formula & system & method & remark & result \\
\hline
amorphous In-Ga-Zn oxide (In:Ga:Zn = 3:1:1) & O atom (bonded to 2 In and 1 Ga at 1.84 to 2.17 Å), defect-free, quenched sample 4 & HSE06 on r²SCAN geometries & such values missed their lab check; a learned potential made the glass; the sign means little, as η is near 1 & quadrupole coupling C_Q of ¹⁷O 2.82 MHz \\
amorphous InGaZnO4 of low density (5.53 g/cm³) & O atom (neighbours Ga at 1.85 Å (which has 4 O), Zn at 1.92 Å (4 O), In at 2.14 Å (5 O), Zn at 2.42 Å (3 O); 2.54 Å from the defect) at an O vacancy (charge 0; the missing O was bonded to 1 Ga and 2 Zn; nearest metals Zn at 1.7 Å, Ga at 1.9 Å, Zn at 2.5 Å, Zn at 3.3 Å and Ga at 3.8 Å) & LAK on r²SCAN geometries & such values missed their lab check; a learned potential made the glass; it may ionize in a larger cell & quadrupole coupling C_Q of ¹⁷O 3.67 MHz; field-gradient asymmetry η 0.60 \\
amorphous In-Ga-Zn-O (In:Ga:Zn = 3:1:2) & O atom (bonded to 3 In and 1 Zn; 3.21 Å from the defect) at interstitial H (charge +1; as a hydroxyl; nearest metals Zn at 2.4 Å, In at 2.5 Å, In at 2.7 Å, Ga at 3.0 Å and In at 3.0 Å) & HSE06 on r²SCAN geometries & such values missed their lab check; a learned potential made the glass & quadrupole coupling C_Q of ¹⁷O 3.18 MHz \\
amorphous In-Ga-Zn-O (In:Ga:Zn = 5:1:6) & O atom (bonded to 2 In, 1 Ga and 1 Zn; 2.70 Å from the defect) at an O vacancy holding two H (charge 0; as two H on metals; the missing O was bonded to 3 In; nearest metals In at 2.0 Å, In at 2.4 Å, In at 2.5 Å, In at 2.6 Å and In at 3.1 Å) & r²SCAN & such values missed their lab check; a learned potential made the glass; includes a lasting rearrangement of the glass & quadrupole coupling C_Q of ¹⁷O -2.74 MHz; field-gradient asymmetry η 0.56 \\